| Compound | Symmetry | Functional | Volume [Å³ per atom] |
|---|---|---|---|
| C₁₁H₂₀AuClN₄O | P1̄ | r²SCAN+rVV10 | 9.1 |
| Nb₄InB₂P | P6̄m2 | r2SCAN | 15.4 |
| V3Rh4Ga | P21 | r2SCAN | 13.6 |
| CuHf₄N₃ | R3̄m | r2SCAN | 13.2 |
| Pd₅Te₈Se₂ | Cm | r²SCAN+rVV10 | 23.5 |
| K₃NaPa₂Se₆ | C2/m | r²SCAN+rVV10 | 30.0 |
| Sc2Cu2Sn | P4/mbm | r2SCAN | 17.8 |
| K₂SnI₂Br₂ | C2/m | r²SCAN+rVV10 | 39.3 |
| Co₂₁Ga₂B₆ | Fm3̄m | r2SCAN | 9.7 |
| K2Cu(C2O4)2·4H2O | P21/c | r²SCAN+U+rVV10 | 10.4 |
| Sc2ZrTe4 | C2/m | r²SCAN+rVV10 | 28.2 |
| Tl2U3SbO12 | C2/m | r²SCAN+U | 18.7 |